substrate-free ZrO$_2$ film 6 cation layers thick, cut parallel to the (101) plane of the tetragonal P42/nmc crystal, indexed on a 3.6 × 3.6 × 5.2 Å cell, bare, doped with 1 Ca for Zr and 1 O vacancy per 45 Å² cell, dopants in the outermost cation layer | one-shot HSE06 on r²SCAN+rVV10 orbitals and geometries (remark: the same calculation in r2SCAN+rVV10 missed its lab check; the doped film is only metastable with the dopants in the middle; includes a rearrangement of a face with the dopants in the middle) | Ca segregation energy from the middle of the slab, negative values favourable: -1.481 eV per Ca